DFT results

crystal, space group, theory, remark, formation energy per atom [eV atom⁻¹]
monoclinic Ga3AsSb2, "Cm, monoclinic", PET-MAD-S 1.6 (machine-learned potential), -, 0.06
trigonal Bi4TiZr3, "P3m1, trigonal", HSE06, -, -0.32
orthorhombic PdNaCsSe2, "Imm2, orthorhombic", r2SCAN, -, -0.92
rhombohedral AgYSe2, "R-3m, rhombohedral", SevenNet-0 (machine-learned potential), -, -1.19
MgLaNi2As2, P-3m1, PBEsol, -, -0.82
rhombohedral In2YRbBr6, "R3, rhombohedral", r2SCAN+rVV10, doubtful: it includes the strain energy of another functional's geometry, -1.70
SrAu2Ga2, Fddd, PET-OMat-S (machine-learned potential), -, -0.51
GaAl4N2P3, I-4m2, PET-OMAD-S (machine-learned potential), -, -0.66